| Compound | System | Theory | Remark | Zero-point correction to the reaction energy (to the separated products) [eV] |
|---|---|---|---|---|
| Si(111), with one F on each top Si atom | etch step (*Si)SiF3 → *SiF + SiF2(g) (SiF2 leaving; once the site has reacted with 2 F2), 1.15 nm² cell | r2SCAN+rVV10 | an adsorbed atom starts beneath the surface | -0.08 |